lithium oxide (space group #62) (-0.5% [010] uniaxial strain) was studied in rigid-ion Morse (force field), where its E$_{strain}$ equals 0.070 meV atom⁻¹ and its uniaxial stress (tension positive) equals -0.587 GPa.
beryllium sulfide (space group #136) ((001)-plane biaxial strain: +3%) was studied in DFT (r2SCAN), where its E$_{strain}$ equals 14.33 meV atom⁻¹ and its mean in-plane stress (negative in compression) equals 5.020 GPa.
Li$_2$CaMgBr$_4$Cl$_2$ (space group #1) ([010] axis strained by +2%, remaining dimensions unchanged) was studied in DFT (PBEsol), where its E$_{strain}$ equals 1.346 meV atom⁻¹ and its uniaxial stress (tension positive) equals 0.885 GPa.
Zn$_3$Ga$_2$Se$_6$ (space group #146) ([0001] axis strained by +2%, remaining dimensions unchanged) was studied in DFT (r2SCAN), where its E$_{strain}$ equals 3.125 meV atom⁻¹ and its uniaxial stress (tension positive) equals 2.051 GPa.
Within DFT (r2SCAN), Li$_2$PbGeS$_3$Se (space group #8) ((010)-plane biaxial strain: +1%) is found to have an E$_{strain}$ of 0.912 meV atom⁻¹ and a mean in-plane stress (negative in compression) of 0.661 GPa.
Within DFT-LDA, SnSi$_5$ (space group #44) (-1.5% [001] uniaxial strain) is found to have an E$_{strain}$ of 1.585 meV atom⁻¹ and a uniaxial stress (tension positive) of -1.534 GPa.
Within PET-OMAD-S (machine-learned potential), FeB (space group P-6m2) (+0.75% biaxial strain in the (11-20) plane) is found to have an E$_{strain}$ of 1.125 meV atom⁻¹ and a mean in-plane stress (negative in compression) of 3.465 GPa.
zinc selenide (-1.5% [001] uniaxial strain) was studied in PET-OMat-S (machine-learned potential), where its E$_{strain}$ equals 0.700 meV atom⁻¹ and its uniaxial stress (tension positive) equals -0.654 GPa.